First-principles data

Formula; Space group; Case; Theory; Surface energy [J/m²]; measured
zinc-blende GaP; F-43m; (110) surface, 11.6 Å film; PBE; 0.7; surface energy = 0.94 J/m² ((110) face, fracture energy, fracture experiments)